An F atom (in F3Si; bonded to Si, and to Hf of the surface) of reacted SiF4 (split into F3Si (on Hf and O) and F (on Hf)) on HfO2(001) (monoclinic, clean surface) (areal coverage of 0.95 per square nanometer) was studied in PBEsol ΔSCF on r2SCAN+rVV10 geometries (remark: its lab check passed, but had no case like this; the surface is metastable, as it has a lower form; other products may be lower), where its F 1s BE (vs. E_vac of the adsorbate-free surface, one-point calibration to experiment) equals 693.86 eV. Within r2SCAN ΔSCF on r2SCAN+rVV10 geometries, an F atom (in F5W; bonded to W, and to 2 La of the surface) of the adsorbed product of the step O-H* + WF6 → O-WF5* + HF on hydroxylated hexagonal La2O3(0001), with 10.0 OH per nm² (coverage 0.83 per nm²) (remark: its lab check passed, but had no case like this; one of several forms of this termination; the surface is metastable, as it has a lower form; the product may have lower forms; a little less sure, as it converged slowly) is found to have a F 1s BE (vs. E_vac of the adsorbate-free surface, one-point calibration to experiment) of 687.96 eV.